DFT results

| Formula | Space group | Case | Method | Result |
|---|---|---|---|---|
| Hf2ZrTi2N5 | Imm2 | +3% biaxial strain in the (001) plane | PBE | density of electronic states g(E) within roughly 0.2 eV on either side of the Fermi level 0.384 states/eV per atom |
| TaSi3Ge4 | P-43m, #215 | - | GFN1-xTB (tight binding) | density of electronic states g(E) within roughly 0.2 eV on either side of the Fermi level 0.720 states/eV per atom; Voigt–Reuss–Hill shear modulus 18.86 GPa; VRH-averaged elastic modulus E 52.35 GPa; C11 96.20 GPa; C12 68.84 GPa; C44 23.38 GPa |